Calculated properties

Compound & System & Functional & Remark & Minimum E_seg with respect to an equivalent bulk Al3Sc site (negative if bound) [eV] \\
\hline
manganese substituting for Sc at the Σ3 (112)[1-10] symmetric tilt grain boundary in L1₂ Al3Sc & boundary loaded with 0.61 solute atoms per nm² & r2SCAN & not checked against measurements & -0.83 \\